Simulation summary

formula; space group; functional; remark; energy of mixing from Hf3ZrO8 and ZrSn3O8 in the I-42m structure [meV/atom]
Hf2ZrSnO8; I-42m; revPBE; doubtful: it includes the strain energy of another functional's geometry; -5.194